| formula | space group | case | theory | ionization energy [eV] |
|---|---|---|---|---|
| orthorhombic ordered CdS0.5Se0.5(100) surface | Pmmn | 7.8 Å film | rMS-RPBEl | 5.02 |
| monoclinic SnK2Br4(100) surface | C2/m | 18.6 Å film | N12 | 4.91 |
| trigonal ZrAl2PbO6(11-20) surface | P-3m1 | 5.2 Å film | r2SCAN+rVV10 | 4.72 |
| MgSbSe2Br | - | (110) slab, about 11 Å thick (on the ordered crystal's own axes), with Cl for the outermost Br | WC | 5.75 |
| TeO3 | C2/m | sheet, 3 layers | LDA | 9.42 |
| trigonal AgCsTeCl6(11-20) surface | P312 | 6.9 Å film | HISS | 7.80 |
| Cd3HgSeTe3 | Cm | (010) surface, 6.8 Å film | HISS | 5.99 |
| monoclinic WCa2O5(001) surface | C2 | 5.4 Å film | HSEsol | 6.15 |
| orthorhombic NiO2F(110) surface | C2221 | 7.9 Å film | r²SCAN | 5.68 |
| orthorhombic PtGeS(100) surface | Pca21 | 11.7 Å film | HSE06 | 5.26 |
| monoclinic PbAg2Br4(110) surface | C2/m | 8.5 Å film | SG4 | 6.00 |
| rhombohedral AgYSSe(10-11) surface | R-3m | 11.2 Å film | MS1 | 5.28 |
| Rb2PdSSe | Cmc21 | (100) surface, 7.4 Å film | PBEsol | 2.81 |
| TlZnCl3 | C2/m | (001) surface, 14.6 Å film | PBEsol | 6.95 |
| tetragonal Sn2Pb3SeTe4(110) surface | I4/mmm | 6.3 Å film | r²SCAN | 4.23 |
| orthorhombic ordered YSc0.5In0.5N2(100) surface | Pmm2 | 11.9 Å film | r²SCAN | 3.65 |